OsWTi₂ [Fm-3m, No. 225]
functional: r²SCAN, intrinsic part, bands filled at 300 K
spin Hall conductivity (r2SCAN): -87 ħ/e S/cm
SHC for spin along the spin-current direction (r2SCAN): 0 ħ/e S/cm

Pt₂HgTe₃ [P-3m1, No. 164]
functional: r²SCAN, intrinsic part, bands filled at 300 K
spin Hall conductivity (r2SCAN): 267 ħ/e S/cm
SHC for spin along the spin-current direction (r2SCAN): 16 ħ/e S/cm